Simulation summary

- rhodium metal (Rh) (Fm-3m), under [110] uniaxial compressive stress: r²SCAN transverse strain along [001] at 0.8% compressive strain 0.3 %, transverse strain along [001] at 2% compressive strain 0.8 %, transverse strain along [001] at 4% compressive strain 1.6 %, transverse strain along [001] at 6% compressive strain 2.6 %, transverse strain along [001] at 8% compressive strain 3.6 %, transverse strain along [001] at 10% compressive strain 4.9 %
- ruthenium metal (Ru) (Fm-3m), pulled along [100] under a steady isostatic pressure of 4 GPa, otherwise free to deform, stress and strain zeroed after pressurization: r²SCAN transverse strain ε_[010] under an applied tensile strain of 1% -0.3 %, transverse strain ε_[010] under an applied tensile strain of 2.5% -0.8 %, transverse strain ε_[010] under an applied tensile strain of 5% -1.5 %
- tantalum trialuminide (TaAl3) (I4/mmm), D0₂₂ type, tensile loading along [001] superimposed on 8 GPa hydrostatic pressure held fixed, remaining stresses relaxed, stress and strain referred to the pressurized reference state: r²SCAN (remark: past the first instability in r2SCAN) transverse strain perpendicular to the loading direction and to [100] at 32.5% tensile strain -2.7 %
- table salt (NaCl) (Fm-3m), [100] tensile deformation with full transverse and shear relaxation: r²SCAN (remark: past the first instability in r2SCAN) transverse strain ε_[010] under an applied tensile strain of 10.6% -1.3 %, transverse strain ε_[010] under an applied tensile strain of 11.2% -1.4 %, transverse strain ε_[010] under an applied tensile strain of 11.9% -1.5 %, transverse strain ε_[010] under an applied tensile strain of 12.5% -1.5 %, transverse strain ε_[010] under an applied tensile strain of 13.1% -1.6 %, transverse strain ε_[010] under an applied tensile strain of 13.8% -1.6 %
- SiC (F-43m), in tension along [210], other stresses relaxed: r²SCAN transverse strain perpendicular to the loading direction and to [001] at 15% tensile strain 0.2 %, transverse strain perpendicular to the loading direction and to [001] at 17.5% tensile strain 0.5 %, transverse strain perpendicular to the loading direction and to [001] at 20% tensile strain 0.7 %, transverse strain perpendicular to the loading direction and to [001] at 22.5% tensile strain 1.0 %, transverse strain perpendicular to the loading direction and to [001] at 25% tensile strain 1.2 %, transverse strain perpendicular to the loading direction and to [001] at 27.5% tensile strain 1.4 %
- silicon (Si) (Fd-3m), ordered alloy with nitrogen at a site fraction x = 1/16 on the silicon sublattice, charge-neutral Si15N cell with R3m symmetry, under [111] uniaxial tensile stress, remaining stresses zero: r²SCAN (remark: run without spin, though a magnetic state lies lower at the highest stress; the cell distorts with no load, and only one orientation of that was followed) transverse strain ε_[1-10] under an applied tensile strain of 15% -1.4 %, transverse strain ε_[1-10] under an applied tensile strain of 17.5% -1.6 %, transverse strain ε_[1-10] under an applied tensile strain of 20% -1.8 %
- TiSi2 (P6222), C40 structure, in tension along [10-10], other stresses relaxed: r²SCAN transverse strain perpendicular to the loading direction and to [-12-10] at 15% tensile strain -2.2 %
- nickel disilicide (NiSi2) (Fm-3m), C1 (fluorite) structure, fully relaxed tensile deformation in the [100] direction: r²SCAN transverse strain perpendicular to the loading direction and to [010] at 15% tensile strain -4.7 %, transverse strain perpendicular to the loading direction and to [010] at 17.5% tensile strain -5.3 %, transverse strain perpendicular to the loading direction and to [010] at 20% tensile strain -5.9 %, transverse strain perpendicular to the loading direction and to [010] at 22.5% tensile strain -6.4 %, transverse strain perpendicular to the loading direction and to [010] at 25% tensile strain -6.9 %, transverse strain perpendicular to the loading direction and to [010] at 27.5% tensile strain -7.4 %
- vanadium trialuminide (VAl3) (I4/mmm), tI8 D0₂₂, stretched along [001] under uniaxial stress: r²SCAN (remark: run without spin, though a magnetic state lies lower at the highest stress) transverse strain perpendicular to the loading direction and to [100] at 15% tensile strain -1.1 %
- germanium (Ge) (Fd-3m), ordered alloy with oxygen at a site fraction x = 1/16 on the germanium sublattice, charge-neutral Ge15O supercell, space group Imm2, [111] tensile loading, all other stresses zero: r²SCAN (remark: the cell distorts with no load, and only one orientation of that was followed) transverse strain perpendicular to the loading direction and to [01-1] at 1% tensile strain -0.1 %, transverse strain perpendicular to the loading direction and to [01-1] at 2.5% tensile strain -0.4 %, transverse strain perpendicular to the loading direction and to [01-1] at 5% tensile strain -0.7 %, transverse strain perpendicular to the loading direction and to [01-1] at 7.5% tensile strain -1.0 %, transverse strain perpendicular to the loading direction and to [01-1] at 10% tensile strain -1.0 %, transverse strain perpendicular to the loading direction and to [01-1] at 12.5% tensile strain -1.3 %
- platinum (Pt) (Fm-3m), [100] tensile deformation with full transverse and shear relaxation: r²SCAN (remark: a lower, probably false magnetic state was set aside) transverse strain ε_[010] under an applied tensile strain of 1% -0.4 %, transverse strain ε_[010] under an applied tensile strain of 2.5% -1.0 %, transverse strain ε_[010] under an applied tensile strain of 5% -1.9 %
- CdSe (P63mc), wurtzite structure, in tension along [10-10], other stresses relaxed: r²SCAN transverse strain perpendicular to the loading direction and to [-12-10] at 22.5% tensile strain -5.3 %